DFT results

formula & space group & system & theory & energy relative to the P-3m1 ordering with 33% unlike pairs [meV per atom] \\
\hline
Pb₃S₂Te & No. 164 & P3m1-ordered, unlike-pair fraction 33% & MACE-MPA-0 (machine-learned potential) & -0.646 \\